Computed values

Compound & Case & Method & Remark & Mean length of its Zn-O bonds to the surface (before the kick) [Å] & Length of its Zn-F bond to the surface (before the kick) [Å] & Bader charge of the kicked Zn (before the kick) [e] & Mean Bader charge of the F bonded to it (before the kick) [e] & Mean Bader charge of the O bonded to it (before the kick) [e] \\
\hline
rearranged form of amorphous InGaZnO4 with OH, then modified (added HF: 3.4 per nm²) & recoil ejection of Zn from the surface, kick along the outward normal to the Zn atom, which has 3 Zn-O and 1 Zn-F bonds to the surface and lies 1.29 Å below the highest atom, 1.16 nm² cell at 0 K & r2SCAN meta-GGA & a learned potential made the glass & 1.95 & 1.94 & 1.34 & -0.77 & -1.30 \\